Calculated properties

According to r2SCAN+U, monoclinic LiMo3O8 (C2/m, No. 12) has an electron effective mass along the b axis of 1.1 m_e, a me* along a of 2.1 m_e and a conduction-band effective mass normal to the (001) plane of 16 m_e.
According to r²SCAN, monoclinic CuS2Y (P2/m, No. 10) has an electron m* at 13° relative to [10−1] of 0.40 m_e, an electron m* at 7° relative to [101] of 0.49 m_e and an electron effective mass along the b axis of 0.72 m_e.
At the r2SCAN+rVV10 level, monoclinic AgCl5Ga (C2/c, No. 15) shows a conduction-band effective mass along c of 0.87 m_e.
According to r2SCAN+U, triclinic BCoLiO3 (P-1, No. 2) has an electron effective mass along the b axis of 6.1 m_e.
At the r2SCAN+rVV10 level, Rb2Y2PaTe6 (C2/m) shows a me* along a of 1.9 m_e, an electron effective mass along the b axis of 2.3 m_e and a conduction-band effective mass normal to the (001) plane of 7.0 m_e.
At the r2SCAN+rVV10 level, orthorhombic Ag2CaSe4Sn (I222, No. 23) shows a me* along a of 0.19 m_e, a conduction-band effective mass along c of 0.42 m_e and an electron effective mass along the b axis of 0.46 m_e.
According to r2SCAN+rVV10, orthorhombic Ag3Cl8Nb (C222, No. 21) has a me* along a of 3.8 m_e, an electron effective mass along the b axis of 3.9 m_e and a conduction-band effective mass along c of 4.7 m_e.
At the r²SCAN level, hexagonal LuN2Nb (P63/mmc, No. 194) shows an electron effective mass in the ab plane of 0.48 m_e and a conduction-band effective mass along c of 0.26 m_e.
At the r²SCAN level, orthorhombic C2CaO4 (Pmna, No. 53) shows a me* along a of 3.9 m_e, a conduction-band effective mass along c of 5.5 m_e and an electron effective mass along the b axis of 6.1 m_e.
At the r2SCAN+rVV10 level, monoclinic Ag2Br6Pu (P21/c, No. 14) shows an electron effective mass along the b axis of 3.8 m_e and an electron mass 15° off the a-axis of 38 m_e.
According to r²SCAN, Rb4RuH6 (R-3c) has an electron effective mass in the ab plane of 0.62 m_e and a conduction-band effective mass along c of 0.46 m_e.
According to r²SCAN, Nd2TiO5 (Pnma) has an electron effective mass along the b axis of 1.7 m_e and a conduction-band effective mass along c of 2.0 m_e.
At the r2SCAN+rVV10 level, monoclinic Br8Hg2Re (C2/m, No. 12) shows an electron effective mass along the b axis of 16 m_e, an electron m* at 6° relative to [101] of 17 m_e and an electron effective mass along a direction 22° from the reciprocal axis c* of 23 m_e.
According to r2SCAN+rVV10, monoclinic C4H8Cl2O2Sn (P21/c, No. 14) has an electron m* at 2° relative to [10−1] of 0.73 m_e, an effective electron mass at 24° to the a* axis of 1.3 m_e and an electron effective mass along the b axis of 4.2 m_e.
At the r2SCAN+rVV10 level, tetragonal PbS (I4/mmm, No. 139) shows an electron effective mass in the ab plane of 1.4 m_e and a conduction-band effective mass along c of 0.11 m_e. Experimentally, PbS (Fm-3m) has an electron mass of 0.16 m_e (300 K, n-type, 1-17e17 cm-3, apparent Faraday mass assuming spherical energy surfaces, Faraday rotation). Experimentally, PbS (halite, Fm-3m) has an electron mass of 0.16 m_e (density-of-states).
At the r2SCAN+rVV10 level, trigonal Sc4Te9Y2 (P-3c1, No. 165) shows an electron effective mass in the ab plane of 1.4 m_e and a conduction-band effective mass along c of 2.5 m_e.
According to r2SCAN+rVV10, monoclinic Cl8InNpPb2 (P2/m, No. 10) has an electron effective mass along the b axis of 1.7 m_e, a conduction-band effective mass along c of 5.0 m_e and a me* along a of 14 m_e.
At the r²SCAN level, delta-S3Y2 shows an electron effective mass along the b axis of 0.40 m_e, an effective electron mass at 3° to the a* axis of 1.1 m_e and an electron effective mass at 3° from the c axis of 3.8 m_e.
At the r²SCAN level, rhombohedral Eu2O8P2Sr (R-3m, No. 166) shows an electron effective mass in the ab plane of 1.9 m_e and a conduction-band effective mass along c of 1.2 m_e.
According to r²SCAN, AcZnIO6 (P312) has an electron effective mass in the ab plane of 0.59 m_e and a conduction-band effective mass along c of 0.54 m_e.
At the r2SCAN+rVV10 level, trigonal Cl6PdZn (P-31c, No. 163) shows an electron effective mass in the ab plane of 6.2 m_e and a conduction-band effective mass along c of 3.5 m_e.
At the r2SCAN+rVV10 level, K2TeBr6 (P4/mnc) shows an electron effective mass in the ab plane of 0.70 m_e and a conduction-band effective mass along c of 0.54 m_e.
According to r²SCAN, monoclinic ordered Cs1.5Rb0.5TlF3 (C2/m, No. 12) has an electron effective mass at 16° from the c axis of 0.53 m_e, an electron effective mass along the b axis of 0.65 m_e and an effective electron mass at 16° to the a* axis of 0.83 m_e.
At the r²SCAN level, Na2Cd2PoO6 (C2/m) shows an electron effective mass along the b axis of 0.40 m_e, an electron mass 6° off the a-axis of 0.43 m_e and an electron effective mass along a direction 6° from the reciprocal axis c* of 0.51 m_e.